DFT results

crystal & system & theory & smallest interatomic distance between non-bonded adsorbate N and surface Cl atoms [Å] \\
\hline
SiH3(NMe2) adsorbed on Si(111), with one Cl on each top Si atom & coverage 0.87 per nm², intact & r2SCAN+rVV10 & 3.02 \\